DFT results

With DFT (r2SCAN), we obtain for NiPdRhSc [Pmmm] an unscreened free-carrier plasma energy ħω_p of 4.94 eV, a minimum unscreened plasma energy over polarizations of 4.76 eV, an energy of the lowest plasmon mode of 10.10 eV, a solar absorptance α_s (opaque) of 42 %, a light transmittance τ_v of a 10 nm layer of 17 % and a hyperbolic window width of 0.00 eV. With r2SCAN+rVV10, we obtain for EuGeHgSe4 [Ama2] a magnetic moment of 0.0 μ_B/atom. With DFT (r2SCAN), we obtain for Rh5Si2Y [Immm] a first-neighbor distance r(Rh–Si) of 2.29 angstrom and a first-neighbor distance r(Y–Rh) of 3.10 angstrom. With DFT (r2SCAN), we obtain for AuSnSr2 [P21/m] an Au 5d PDOS per atom integrated over occupied states of 9.8, an Au 5d-band center vs. E_F (occupied states) of -4.42 eV, a Sn 5s PDOS per atom integrated over occupied states of 1.7, a Sn 5s-band center vs. E_F (occupied states) of -7.02 eV, a Sn 5p PDOS per atom integrated over occupied states of 4.0 and a Sn 5p-band center vs. E_F (occupied states) of -1.49 eV.